Simulation summary

trigonal PtO$_{2}$ (platinum(IV) oxide) (P$\bar{3}$m1, #164), using the NiO$_{2}$ cell parameters / r2SCAN+D3(BJ) (remark: without LO-TO splitting) / highest-frequency Γ mode without LO–TO splitting 627 cm⁻¹; vs lab value: unstrained PtO2 (α, P-3m1): highest zone-centre phonon = 560 cm⁻¹ (Eg, highest of Raman-active modes only, Raman scattering)